Computed values

| crystal | space group | system | functional | remark | Hf 4f core-level shift relative to the perfect crystal [eV] |
|---|---|---|---|---|---|
| HfSiO4 | I41/amd | N on O's site next to interstitial H, charge 0, atom: Hf with 7 O at 2.09 to 2.31 Å, 1 N at 2.17 Å and 1 H at 2.40 Å, 2.2 Å from the defect | PBEsol ΔSCF on r2SCAN geometries | such values missed their lab check, which had only other elements; the frozen core may make Hf's shifts 10 to 20% too large | -0.20 |
| monoclinic hafnium dioxide | - | V$_{\mathrm{O}}$–V$_{\mathrm{O}}$ pair, charge 0, on the O site with 4 Hf at 2.14 to 2.25 Å, atom: Hf with 5 O at 2.04 to 2.21 Å, 2.2 Å from the defect | PBEsol ΔSCF on r2SCAN geometries | such values missed their lab check, which had only other elements; the frozen core may make Hf's shifts 10 to 20% too large | -0.87 |